Calculated properties

* ZnBaAsF (P4/nmm), (100) slab, terminated by ZnBaAsF over ZnBaAsF, from the bulk band edges: r2SCAN VBM depth below vacuum 3.50 eV
* olivine-type Mg₂GeSe₄, Se interstitial, growth conditions most conducive to defect formation: r²SCAN with HSE06 band edges (remark: further charges may be stable) charge-state +4 formation energy (E_F at the VB maximum) 1.26 eV, charge-state +3 formation energy (E_F at the VB maximum) 0.78 eV, charge-state +2 formation energy (E_F at the VB maximum) 0.48 eV, charge-state +1 formation energy (E_F at the VB maximum) 0.96 eV, charge-state 0 formation energy (E_F at the VB maximum) 1.53 eV, charge-state -1 formation energy (E_F at the VB maximum) 3.91 eV
* bismuth platinate (Bi₂Pt₂O₇) (Fd3̄m), (110) slab, terminated by 2 O over BiPt, from the bulk band edges: r2SCAN CBM depth below vacuum 4.19 eV
* ordered Cd₀.₅Zn₀.₅S (Pna2₁), S monovacancy, 4a site at (0.1, 0.14, 0.61): r²SCAN with HSE06 band edges (remark: further charges may be stable) ZPL position for electron capture by a center of charge +1 1.66 eV, relaxation energy for electron capture in charge state +1 0.94 eV, avg. phonon energy (e⁻ capture at q = +1) 16 meV, lower limit on the Huang–Rhys factor for electron capture by a center of charge +1 58.7, classical barrier for nonradiative electron capture in the +1 charge state 0.14 eV, photoluminescence peak energy for radiative recombination of a conduction-band electron with the defect in charge state +1 0.72 eV
* GaCu₂RuSc₄ (R3̄m), (0001) slab, terminated by a half-occupied layer of Ga over Sc: r2SCAN displacement of surface gallium atoms away from the middle of the slab -0.27 Å
* YCuS2 (Pnma), interstitial Y, in the growth that favours it most: r²SCAN with HSE06 band edges charge-state +3 formation energy (E_F at the VB maximum) -0.67 eV, charge-state +2 formation energy (E_F at the VB maximum) 0.95 eV, charge-state +1 formation energy (E_F at the VB maximum) 3.00 eV, charge-state 0 formation energy (E_F at the VB maximum) 5.54 eV
* low quartz (silica), O monovacancy neighboring Al replacing Si: PBE0 pairing energy for (Al(Si)–V(O))⁺ formed from Al(Si)⁻ + V(O)²⁺ (positive means attraction) 2.96 eV, pairing energy for (Al(Si)–V(O))⁻ formed from Al(Si)⁻ + V(O)⁰ (positive means attraction) 0.09 eV
* Cr₂CaBaO₈ (P3̄m1), (101̄2) slab, terminated by O over CrO₃, from the bulk band edges: r2SCAN CBM depth below vacuum 4.57 eV
* Sr2Sn (Pnma), V on Sr's site, site 4c at 0.15 0.25 0.57, in the growth that favours it most: r²SCAN with HSE06 band edges formation energy ΔE_f with the Fermi level at the center of the bandgap 1.65 eV
* CrTeI (Pmmn): r²SCAN+rVV10 net magnetic moment μ 1.01 Bohr magnetons per atom
* OII-hafnium oxide, O monovacancy, 4c site (0.48, 0.25, 0.84), most favorable growth conditions for this defect: r²SCAN with HSE06 band edges (remark: further charges may be stable) formation energy ΔE_f with the Fermi level at the center of the bandgap -1.83 eV
* marcasite-type ruthenium diantimonide, (001) slab, terminated by RuSb₂ over RuSb₂: r2SCAN mean of the two principal surface stresses (tension positive) 0.9 N/m
* Li₂SeI₆ (R3̄): HSE06 calculated electronic band gap of a single layer 2.52 eV
* Ba2Pd5In4 (Fmmm), (001) surface, ending in 2 Pd over Ba: r2SCAN E_vac − E_F 3.92 eV
* NbBaO₃ (P6₃/mmc), (101̄1) slab, terminated by BaO over Nb, from the bulk band edges: r2SCAN VBM depth below vacuum 2.25 eV
* Mg₆SeS₅ (C2/m), Mg interstitial: r²SCAN with HSE06 band edges (remark: further charges may be stable) zero-phonon line energy E_ZPL for capture of a hole by the defect with charge +1 2.99 eV, E_rel (h⁺ capture at q = +1) 0.86 eV, avg. phonon energy (h⁺ capture at q = +1) 35 meV, Huang–Rhys factor (lower bound) for hole capture in the +1 charge state 24.5, classical barrier for nonradiative hole capture in charge state +1 1.31 eV, emission maximum assuming radiative hole capture by a center of charge +1 2.12 eV